{"compound": "Ra₅Bi₂O₉Cl₂", "space_group": "R3̄m, no. 166", "method": "DFT (r2SCAN)", "formation energy [eV/atom]": -2.19}
{"compound": "Gd4ZnAl", "space_group": "Pmc21", "method": "DFT-PBE", "formation energy [eV/atom]": -0.25}
{"compound": "Mg₂HF₃", "space_group": "C2/m, no. 12", "method": "hybrid DFT (HSE06)", "formation energy [eV/atom]": -2.78}
{"compound": "PtSeCl", "space_group": "C2/m", "method": "r²SCAN+rVV10", "formation energy [eV/atom]": -0.47}